Compound, Symmetry, Case, Functional, Remark, Result
clean Mo(110) surface, -, "surface Mo atom (bonded to 10 Mo, and to Cl of the adsorbate; level with the adsorbate-free surface's top heavy atom; one of 3 alike) beside reacted SiH3Cl (split into SiH2 (on Mo), H (on Mo) and Cl (on Mo)), adsorbed at a surface density of 0.89 × 10¹⁴ per cm²", PBEsol ΔSCF on r2SCAN+rVV10 geometries, "its lab check passed, but had no case like this; other products may be lower", "binding energy of the Mo 3d5/2 photoemission line (zero at the Fermi level, calibrated using one measured line) 227.72 eV; Mo 3d5/2 chemical shift referenced to the substrate's own Mo 3d5/2 line -0.18 eV"
H-terminated 4H-SiC(000-1) (one H per surface C atom), -, "etch step (*Si)3CH + H2O(g) → (*Si)2CH2 + *Si(OH) (H2O breaking the C-Si back bond), lateral cell size: 0.98 nm²", HSE06-D3(BJ)//r2SCAN+rVV10, on the hexagonally stacked one of this polytype's two terraces, "calculated band gap of the thin slab before the reaction step, including surface states 3.52 eV; vacuum-aligned HOMO level of the starting slab -4.45 eV; lowest unoccupied level of the slab relative to the vacuum level before reaction -0.93 eV"
Al2O3 on SiO2 (both amorphous), -, Si atom (bonded to 3 O at 1.61 to 1.72 Å; 1.4 Å from the defect's centre; 6.5 Å into the amorphous SiO2 from the other interface) at an O vacancy (charge 0; 5.9 Å into the amorphous SiO2 from the interface) in a stack, PBEsol ΔSCF on HSE06 geometries, atoms' shifts narrowly missed their lab check; one small model of the interface; the frozen core made Si's shifts 12% too large in test molecules, Si 2p binding energy shift relative to the average inside the defect-free amorphous SiO2 -0.45 eV; Si 2p initial-state shift with respect to the average binding energy in the interior of the amorphous SiO2 without the defect 0.30 eV; screening contribution to the Si 2p binding-energy shift with respect to the average inside the a-SiO2 without the defect -0.75 eV
HfSiO4, I41/amd, "Ni on Hf's site, charge -1, spin 3/2, about Cs symmetry", r2SCAN on HSE06 geometries, -, N↑ − N↓ summed over all Hf atoms 0.01 electrons; N↑ − N↓ summed over all Ni atoms 2.07 electrons; N↑ − N↓ summed over all O atoms 0.91 electrons; N↑ − N↓ summed over all Si atoms 0.02 electrons
*CHCHCHCHCH → *CHCHCH + *C2H2 on the Al-terminated (100) facet of NiAl, -, -, optB88-vdW//rev-vdW-DF2, the same calculation in rev-vdW-DF2 missed its lab check, E_a from the adsorbed reactant 0.66 eV
shorted metal-ferroelectric-metal structure of Pca2_1 Hf0.5Zr0.5O2(001) with Mo(110) as top and bottom electrodes, -, "8 cation planes thick, ordered alloy, bcc Mo strained to fit the film, abrupt single-domain model, polarization counted from cubic fluorite, with 1/2 O added and 1/2 H added for each outermost cation at its top interface, polarized away from the top interface", RPBE on r2SCAN+rVV10 geometries, not checked against measurements, normal component of the electric field within the film (negative if directed against the polarisation) -1.3 MV/cm
Al3 Pt2, P-3m1, "substrate-free layer, 0.42 nm thick, parallel to the (01-12) plane, 6 atomic layers thick, [2-1-10] transport direction, T = 300 K", PBEsol + non-self-consistent spin-orbit coupling on rescaled r2SCAN geometries, not checked against measurements, width-normalised ballistic conductance for a chemical potential shift of -0.2 eV 4.12 G₀/nm; width-normalised ballistic conductance for a chemical potential shift of -0.1 eV 4.14 G₀/nm; width-normalised ballistic conductance for a chemical potential shift of +0.1 eV 2.53 G₀/nm; width-normalised ballistic conductance for a chemical potential shift of +0.2 eV 2.30 G₀/nm
polar Pca2₁ phase of HfO2 with 6.25 cat.% Ce, -, "(001) film, ε_xx = ε_yy = +1%, single SQS cell (Hf30Ce2O64), lowest unconstrained switching pathway found, 32 f.u. switched", r2SCAN+rVV10, not checked against measurements; its saddle is one of uniform reversal, polarization switching barrier 32.4 meV per formula unit
zinc-blende indium(III) phosphide, -, "silicon substituting for indium neighboring hydrogen at an interstitial site, charge +1, spin 1/2, about C3v symmetry, nucleus: Si with 1 H at 1.75 Å and 3 P at 2.27 Å, part of the defect, 3.33 Å from the atom with the most spin", PBEsol on HSE06 geometries, this charge is never the stable one, spin-up minus spin-down electron count in the atom's Voronoi cell 0.218 electrons
hexagonal gallium(III) nitride, -, "manganese substituting for gallium neighboring the nitrogen self-interstitial, charge 0, spin 5/2, about C1 symmetry, nucleus: Ga with 4 N at 1.93 to 1.96 Å, 3.1 Å from the atom with the most spin", hybrid DFT (HSE06), a state with opposed spins is lower; not HSE06's ground state; the isotropic part lacks core polarization, "⁶⁹Ga isotropic hyperfine coupling 9.84 MHz; b(⁶⁹Ga) (axial hf term, A∥ = a + 2b) 0.79 MHz"
argutite (germanium oxide), -, "technetium substituting for germanium, charge +1, spin 1, about C2h symmetry, nucleus: O with 2 Ge at 1.88 to 1.92 Å and 1 Tc at 1.94 Å, 1.94 Å from the atom with the most spin, mean of 2 alike", r2SCAN on HSE06 geometries, the ground state is unsure; in a test radical the isotropic part was over 25% off the all-electron value, Fermi contact hyperfine coupling a_iso of ¹⁷O -5.88 MHz; ¹⁷O anisotropic HFCC A_aniso (A∥ = A_iso + 2A_aniso) -5.19 MHz
lone Fe adatom on stepped Ti(0001) at the B step (triangular microfacet), -, -, RPBE, "the same calculation in r2SCAN+rVV10 missed its lab check on barriers; the adatom is metastable, as it's lower once it enters or rearranges the surface; functionals disagree on its spin", "upper-terrace diffusion barrier (hopping) 0.143 eV; hop barrier for an adatom attached at the step's foot, moving along the step 0.164 eV; activation energy for hopping down over the step edge, starting at the upper edge 1.299 eV; Ehrlich–Schwoebel barrier for hopping (step-descent saddle energy minus terrace saddle energy) 1.075 eV; interlayer diffusion barrier by the exchange (push-out) mechanism, from the upper step edge 0.237 eV; saddle-point energy for step descent by exchange relative to the terrace-diffusion saddle point 0.013 eV"
Ir (iridium), Fm-3m, "decohesion at a (111) layer of titanium atoms substituting for iridium, Γ_Ti = 3.91 nm⁻² (1 per 4 primitive 2D cells), cell charge q = 0, cleaved between atomic planes spaced by 2.22 Å", DFT (r2SCAN), this method missed its lab check, "change in relaxed ideal work of fracture per Ti atom (energy at the new surface minus that in the bulk, negative if embrittling) 0.43 eV; relaxed (W_sep − W_sep,pure)/W_sep,pure 5.4 %"
"loss of one Br atom from adsorbed SiHBr3 to the W(110) surface, leaving SiHBr2* and Br*", -, -, harmonic transition-state theory on rev-vdW-DF2, this method missed its lab check on barriers; it probably has a faster way to split, "log₁₀ of the forward rate constant k_f (s⁻¹) at 200 °C 12.7; log₁₀ of the forward rate constant k_f (s⁻¹) at 300 °C 12.7; log₁₀ of the forward rate constant k_f (s⁻¹) at 400 °C 12.7; log₁₀(k_−1/s⁻¹), reverse step, per site with θ = 1 for each reacting adsorbate, T = 300 °C -13.1; log10 of the reactive sticking coefficient at 300 °C 0.0"
clean (010)-oriented β-Ga2O3 surface, -, "etch step (*F)(*O)2(*OH)GaF2 → the surface without it + GaF3(g) (GaF3 leaving; once the site has reacted with 3 HF), lateral cell size: 1.37 nm²", HSE06-D3(BJ)//r2SCAN+rVV10, "not checked against measurements; it's only for a move to another site; the saddle may be that of another motion; the surface is metastable, as it has a lower form", "reaction barrier height 1.86 eV; E_a,rev (from adsorbed products) 1.12 eV"
interstitial O near the Al2O3/Al0.25Ga0.75N(0001) interface, -, "0.5 Å into the Al0.25Ga0.75N from interface 1, the Ga face, (0001), of Al0.25Ga0.75N against Al2O3, bonded to 1 Al + 3 Ga at charge +2, bonded to 1 Al + 2 Ga at charge -2", HISS, one site in one model; shallow levels aren't counted; includes a wider rearrangement of the stack; the defect moves or rebonds away from this site; its depth differs with its charge, preferred charge state in the p-type limit (Fermi level at the Al0.25Ga0.75N VBM) 2 e; equilibrium charge state with E_F at the conduction band edge of Al0.25Ga0.75N -2 e
the product complex of the gas-phase silylation MoH2Cp2 + Si2Cl6 → MoH(SiCl3)Cp2 + SiHCl3, -, singlet, PBE0-D3(BJ)//ωB97X-D3(BJ), not checked against measurements, relative enthalpy at 298 K (vs. separated reactants) -108.8 kJ/mol
2H-stacked WSe2 (P63/mmc) in which iron substitutes for 4.17% of the tungsten atoms (impurity density 6.7×10²⁰ cm⁻³), -, "bulk layered crystal, ordered array of neutral dopants, lattice fixed at undoped r2SCAN+rVV10, site symmetry -6m2, no SOC", r2SCAN on r2SCAN+rVV10 geometries, "not checked against measurements; another form is close in energy, and other methods may prefer it", "conduction valley energy at k = K + 0.25(H − K) relative to the CBM in the undoped host 0.255 eV; depth of the K valence valley below the VBM, undoped host 0.224 eV"
non-crystalline InGaZnO4 carrying 6.9 OH per nm² of surface, -, "C atom (in C7H12NOZr; bonded to H, 2 C and Zr; one of 5 alike) of the adsorbed product of the step O-Zr(C5H5)(NMe2)2* + H2O → O-Zr(C5H5)(NMe2)(OH)* + HNMe2 (earlier: ZrCp(NMe2)3 binds at O-H and loses NMe2 as HNMe2), adsorbed at a surface density of 0.86 × 10¹⁴ per cm²", PBEsol ΔSCF on r2SCAN+rVV10 geometries, "not checked against measurements; one small patch, and a learned potential made the glass; the surface is metastable, as it has a lower form; the product may have lower forms", "C 1s XPS binding-energy shift vs. the C with H, 2 C and Zr neighbors in gas-phase CpZr(NMe2)3 -0.70 eV"
amorphous In-Ga oxide (In:Ga = 1:5), -, "Ga atom (neighbours O at 1.84, 1.85, 1.87 and 1.87 Å; nearest metal Ga at 3.04 Å; 4.63 Å from the defect) at an O vacancy (charge +1; the missing O was bonded to 1 In and 2 Ga; nearest metals In at 2.1 Å, Ga at 2.2 Å, Ga at 2.4 Å, Ga at 2.8 Å and Ga at 2.8 Å)", HSE06 on r2SCAN geometries, not checked against measurements; a learned potential made the glass; this method's Ga and In couplings were 30 to 70% too small in two measured radicals; the isotropic part lacks core polarization; this form is never the stable one in HSE06, ⁶⁹Ga isotropic HFC constant 93.0 MHz; ⁶⁹Ga hyperfine tensor principal component with the smallest absolute value 89.0 MHz; ⁶⁹Ga hyperfine coupling A_yy (intermediate-magnitude principal value) 89.0 MHz; ⁶⁹Ga hyperfine tensor eigenvalue of greatest magnitude 100 MHz
CeO2 (cerium(IV) oxide), Fm-3m, "CaF2-type, under uniaxial tensile stress along [100]", DFT (r2SCAN), "run without spin, though a magnetic state lies lower at the highest stress; past the first instability in r2SCAN", transverse strain ε_[010] under an applied tensile strain of 52.5% -2.2 %; transverse strain ε_[010] under an applied tensile strain of 55% -2.1 %; transverse strain ε_[010] under an applied tensile strain of 57.5% -2.0 %
wurtzite zinc(II) oxide, P6_3mc, "sodium substituting for zinc neighboring an oxygen monovacancy, charge 0, spin 1/2, about Cs symmetry, nucleus: O with 4 Zn at 1.93 to 2.01 Å, 4.6 Å from the atom with the most spin", DD-PBE0 on HSE06 geometries, this charge is never the stable one, Fermi contact hyperfine coupling a_iso of ¹⁷O -14.6 MHz; ¹⁷O anisotropic HFCC A_aniso (A∥ = A_iso + 2A_aniso) -3.51 MHz; ¹⁷O C_Q -1.00 MHz; spin-up minus spin-down electron count in the atom's Voronoi cell 0.021 electrons
the aqueous cleavage of the Zr-O bond of Zr(OH)F2-OZr(OH)3 (a cluster model of ZrO2) by HCl, -, "3 further explicit waters, etchant at 1 mol/L, its parts already together, a path on which the metal first binds the new group", PBE0-D3(BJ)/SMD//B3LYP-D4, "this method missed its lab check; the change with temperature is unreliable; the metal has fewer neighbors than in many solids, so may react far more easily than its film; the metal may hold too few waters; ωB97M-V's barriers on metals are below measured ones; forms with a further bridge, which can be much lower, were left out", log10 of the reaction rate per bond in 1/s from the Eyring equation at 80 °C with the preassociated etchant complex at 1 M 6.0
amorphous 1:1:2 indium-gallium-zinc oxide, -, "Ga atom (bonded to 4 O; 3.75 Å from the defect) at an O vacancy holding one H (charge +1; as H on metal; the missing O was bonded to 2 Ga and 1 Zn; nearest metals Ga at 1.7 Å, Zn at 2.1 Å, Ga at 2.4 Å, Zn at 3.5 Å and Zn at 3.6 Å)", LAK on r2SCAN geometries, such values missed their lab check; a learned potential made the glass, ⁷¹Ga C_Q -9.4 MHz
elementary step HCOOH* → CHOH* + O* on CH2CHCH2-covered Ru(0001) with 2.9 preadsorbed CH2CHCH2 per nm², -, periodic surface cell of 1.02 square nanometres, optB88-vdW//rev-vdW-DF2, not checked against measurements; an adsorbed state may be short-lived, reaction energy for separately adsorbed reactants and products -0.31 eV
the gas-phase oxidative addition Ir(CH2CHCH2)(CO)3 + CH4 → IrH(CH2CHCH2)(CH3)(CO)3, -, -, transition-state theory with Eckart tunneling on r2SCAN-D4//ωB97X-D3(BJ), the same calculation in ωB97M-V missed its lab check on rates; may be far slower at low pressure, "log10 rate constant (cm3 molecule-1 s-1, 100 °C, high-P limit) -34.7; log10 rate constant (cm3 molecule-1 s-1, 200 °C, high-P limit) -30.0; log10 rate constant (cm3 molecule-1 s-1, 300 °C, high-P limit) -26.9; log10 rate constant (cm3 molecule-1 s-1, 400 °C, high-P limit) -24.7"
Ga-doped polar orthorhombic Hf0.5Zr0.5O2 (Pca2₁) with Ga on 12.5% of cation sites and charge-compensating vacancies on 3.12% of O sites, -, "(111) film, ε_xx = ε_yy = 0%, single SQS cell (Hf14Zr14Ga4O62), lowest unconstrained switching pathway found, 32 f.u. switched", r2SCAN+rVV10, -, volume per cation site (TS) 33.00 Å³; calculated E_g (at the transition state) 4.0 eV
vacant As site near the interface of Al2O3 with As-terminated GaAs(001), -, "interface 1 (Al2O3 on the upper As-terminated GaAs(001) face), 0.7 Å into the GaAs", DFT (r2SCAN), one site in one model; one charge is only metastable; includes a wider rearrangement of the stack; the defect moves or rebonds away from this site; the carrier is trapped on other atoms nearby; the same calculation in HSE06 missed its lab check, -1/-2 trap level above the GaAs valence band edge 1.28 eV
amorphous SiO2 surface carrying 4.1 × 10¹⁴ OH/cm², -, "band of the O-H stretch of weakly hydrogen-bonded OH bonded to Hf and Si (one mode per cell) at the reacting site after the step (O)2HfCl2* + H2O → (O)2HfCl(OH)* + HCl (earlier: HfCl4 binds at O-H and loses Cl as HCl, then the grafted group loses Cl as HCl to another O-H), slab model with a cell area of 1.5 nm²", HSE06-D3(BJ), "one small patch, and a learned potential made the glass; the product may have lower forms", mean internuclear distance r of the bonds taking part in the stretch 0.967 angstrom
P diffusion along the Σ5 (001) twist GB in fcc Rh, -, -, RPBE, the same calculation in r2SCAN missed its lab check, "E_m of the P–vacancy complex on Rh sites, ∥ [310] 0.79 eV; E_m of the P–vacancy complex on Rh sites, ∥ [-130] 0.78 eV; E_m(P_i) along [310], interstitial or interstitialcy 1.04 eV"
a Ge dangling bond (backed by three Ge) near the interface of GeO2 on Ge(001), -, "1.5 Å into the Ge from interface 2, total charge -1, reaction: Ge-H → bare Ge + H in a nearby bond", DFT (r2SCAN), one path at one site in one model; the bonds that change differ from those named; not checked against measurements, energy of the transition state relative to the neutral passivated site alone and an electron at the conduction edge of Ge 1.72 eV
rutile SnO2, P42/mnm, "interstitial Mg, charge +2, no free-carrier scattering, 1e20 defects/cm³, 300 K, relaxation-time approximation", HSE06 (partly with r2SCAN force constants) + T-matrix and Boltzmann transport, the same calculation in r2SCAN missed its lab check on dopants that give free carriers; the defect's scattering is probably a little low, cut-off frequency below which phonon modes account for 50% of the lattice heat conduction 2.4 THz; phonon mean-free-path threshold below which 50% of heat conduction occurs 100 nm